Computed values

compound  space group  case  method  remark  result  measured
ordered Hf1.5Ti0.5Pd  P4mm  neutral Pd vacancy defect (v_Pd) (13-fold site), vs. pure elements, 24 atoms/cell  r2SCAN+SOC  doubtful: it includes the strain energy of another functional's geometry  formation enthalpy 2.6 eV  -
Ti5Se8  C2/m  -  GFN1-xTB (tight binding)  doubtful: it relaxed to a cell whose proportions differ from the given one's by over 8%  electronic DOS in a window of about ±0.4 eV centered on the Fermi energy 2.518 states/eV per atom  -
iridium(III) sulfide  Pbcn  (010)-oriented surface, 9.0 Å thick film  vdW-DF2  doubtful: it includes the strain energy of another functional's geometry  surface energy σ 1.2 J/m2  -
Ag14GaGe  Amm2  neutral O interstitial (O_i), vs. pure elements, 32 atoms/cell  SevenNet-0 (machine-learned potential)  -  formation enthalpy -0.9 eV  -
Na3CrCl6  P-31c  Br substitutional on Cl (Br_Cl), substitution level 1/24  r2SCAN  -  total spin magnetic moment of the cell 12 μB; highest spin magnetic moment among all atomic sites 2.842 μB  -
VMo2C2  R-3m  (11-20)-oriented surface, 7.4 Å thick film  r2SCAN+SOC  doubtful: it includes the strain energy of another functional's geometry  surface energy σ 3.0 J/m2  -
CoPt6Ni5  P4/mmm  -  r2SCAN+rVV10  -  electronic DOS in a window of about ±0.4 eV centered on the Fermi energy 0.975 states/eV per atom; DOS spin polarization near E_F -60.61 %; highest spin magnetic moment among all atomic sites 2.223 μB  -
Nb2WMo4  R3m  Mn substitutional on Mo (Mn_Mo) (next to 4 Mo and 4 Nb), substitution level 1/16  r2SCAN+rVV10  -  electronic DOS in a window of about ±0.4 eV centered on the Fermi energy 0.495 states/eV per atom  -
Ge4Si11C  Cm  neutral Si vacancy defect (v_Si) (site 7 of 11), simulation box of 32 atoms  r2SCAN  -  electronic DOS in a window of about ±0.4 eV centered on the Fermi energy 0.146 states/eV per atom  -
MgAl2Se4  P-42m  neutral Mg vacancy, 28-atom cell  r2SCAN  -  avg. 1NN radial relaxation around the defect (+ outward, − inward) -0.338 Å; max. displacement of host atoms 0.500 Å  -
MnIr3  I4/mmm  neutral Ir-on-Mn antisite, 32-atom cell  HSE06  -  total spin magnetic moment of the cell 4.016 μB; highest spin magnetic moment among all atomic sites 4.075 μB  -
Ru2CoAl2  I4/mmm  (001)-oriented surface, 14.0 Å thick film  HISS  doubtful  work function Φ 3.3 eV  -
NaCd4P3  R-3m  (11-20)-oriented surface, 8.6 Å thick film  PBEsol  -  surface energy σ 0.6 J/m2  -
ordered Sr0.75Ca0.25S  P4/mmm  -  MACE-MPA-0 (machine-learned potential)  -  VRH shear modulus G 34.35 GPa; E_VRH 84.19 GPa; elastic constant C11 94.37 GPa; elastic constant C12 37.64 GPa; elastic constant C13 20.76 GPa; elastic constant C33 112.9 GPa  -
BaPb3  R-3m  (0001)-oriented surface, 22.9 Å thick film  HSE06  -  electronic DOS in a window of about ±0.2 eV centered on the Fermi energy 0.397 states/eV per atom  -
Y4InS2  P21/m  -  HISS  -  electronic DOS in a window of about ±0.4 eV centered on the Fermi energy 0.479 states/eV per atom  -
La2Co2Ge2N  C2/m  (010) surface, 5.9 Å film  PBEsol  -  electronic DOS in a window of about ±0.2 eV centered on the Fermi energy 0.919 states/eV per atom  -
VPtSe3Te  Pm  sheet, 2 layers  rVV10  -  cleavage energy 0.5 J/m2  -
ZrInSn  Cmcm  (001)-oriented surface, 10.4 Å thick film  MACE-MPA-0 (machine-learned potential)  -  surface energy σ 1.0 J/m2  -
PtCo3Si2  Pmc21  -  MACE-MPA-0 (machine-learned potential)  -  elastic Debye temperature θ_D 412.4 K  -
cubic strontium titanate  Pm-3m  Se substitutional on O (Se_O), substitution level 1/24  PBEsol  doubtful: the cell's symmetry or starting geometry may have kept it from a lower structure  substitution energy E_sub 6.2 eV  -
AcFBrI  R3m  2D form, 2-layer-thick film  LDA (VWN)  -  average electron effective mass 0.51 m0  -
HfFe4Ni  F-43m  -  r2SCAN  -  elastic Debye temperature θ_D 404.3 K  -
Sb5Se8  F-43m  Te substitutional on Se (Te_Se) (3-fold site), substitution level 1/32  r2SCAN  doubtful: the cells may differ in a second way, such as a distortion that only some of them made, so their differences needn't come from the stated change  lattice constant a 11.85 Å; relative change in volume per atom 0.449 %  -
BaAu3Si  P21/m  -  rev-vdW-DF2  -  electronic DOS in a window of about ±0.4 eV centered on the Fermi energy 0.368 states/eV per atom  -
Sc5PtAu4  P4/mmm  Ti substituting for Sc (site 2 of 3), 1 in 20  SG4  -  electronic DOS in a window of about ±0.4 eV centered on the Fermi energy 0.848 states/eV per atom  -
ordered Cd0.75Zn0.25S0.5Te0.5  P3m1  (11-20)-oriented surface, 10.7 Å thick film  HSE06  -  surface energy σ 0.2 J/m2  -
SrPtAl2  R-3m  (10-10) surface, 9.9 Å film  HSE06  -  calculated band-gap energy 0.0 eV  -
Mo3Zn2N  P4132  -  SevenNet-0+D3(BJ) (machine-learned potential)  without LO-TO splitting  highest optical phonon frequency at Γ 570 cm⁻¹  -
ordered In0.5Ga0.5As  R3  neutral As vacancy defect (v_As) (site 1 of 4), simulation box of 32 atoms  r2SCAN  doubtful  total spin magnetic moment of the cell 1 μB  -
Y5Ge3  P63/mcm  -  r2SCAN  -  lattice constant a 8.495 Å; cell parameter along the c axis 6.439 Å  a = 8.46, c = 6.36 Å (D8_8)
Ca4MgAg5  P4/mmm  Cd substitutional on Mg (Cd_Mg), substitution level 1/4  r2SCAN  -  lattice constant a 3.624 Å; cell parameter along the c axis 18.02 Å; average distance from the impurity site to the 8 nearest atoms 2.968 Å; relative change in volume per atom 0.084 %  -